DFT results

clean Ru(0001) surface, surface Ru atom (bonded to 9 Ru, and to Cl and Si of the adsorbate; level with the adsorbate-free surface's top heavy atom) beside reacted SiCl4 (split into Cl3Si (on Ru) and Cl (on Ru)), coverage 0.99 per nm² / RPBE ΔSCF on r²SCAN+rVV10 geometries (remark: its lab check passed, but had no case like this; other products may be lower) / binding energy of the Ru 3d5/2 photoemission line (zero at the Fermi level, calibrated using one measured line): 279.77 eV / Ru 3d5/2 chemical shift referenced to the substrate's own Ru 3d5/2 line: -0.22 eV